amorphous InGaZnO4, Ga atom (bonded to 4 O; 3.47 Å from the defect) at interstitial H (charge -1; as H on metal; nearest metals Zn at 1.6 Å, In at 2.1 Å, Zn at 2.8 Å, In at 3.0 Å and Ga at 3.3 Å) / LAK on r2SCAN geometries (remark: such values missed their lab check; a learned potential made the glass; usually not the lowest form at this charge) / nuclear quadrupole coupling constant C_Q of ⁷¹Ga: -9.5 MHz